Compound	Space group	Case	Functional	Remark	Result
isolated phosphorus adatom on an unsupported 2H-MoTe₂ monolayer	-	-	rev-vdW-DF2	such values missed their lab check	(2+/1+) charge transition level above the VBM -0.35 eV; (2+/1+) charge transition level below the CBM 1.46 eV; position of the +2/+1 defect transition level relative to E_vac -5.43 eV; (1+/0) charge transition level above the VBM -0.03 eV; (1+/0) charge transition level below the CBM 1.14 eV; position of the +1/0 defect transition level relative to E_vac -5.11 eV
wurtzite ZnO	P63mc	Cr on Zn's site	DD-RSH-CAM	less sure for a partly filled d or f shell; the host's gap may be too wide; this method missed its lab check	(2+/1+) charge transition level above the VBM 1.86 eV; (2+/1+) charge transition level below the CBM 2.08 eV